[rev-vdW-DF2] Zr4N4AtI3 (P-1, #2): harmonic average of the effective mass of holes over crystal directions = 0.371 m_e, E − E(Fmm2 ordering) = 0.107 meV/atom
[HLE16] orthorhombic potassium aluminate, -0.8% (001) biaxial strain (remark: doubtful): harmonic average of the effective mass of holes over crystal directions = 4.448 m_e
[r²SCAN] Sc2VPO8 (I-4m2, #119), pressurized to 6 GPa (remark: doubtful: two programs disagree under PBEsol): harmonic average of the effective mass of holes over crystal directions = 5.195 m_e
[v2-sregTM] Hg3AsCl2Br (Pm, #6): harmonic average of the effective mass of holes over crystal directions = 0.130 m_e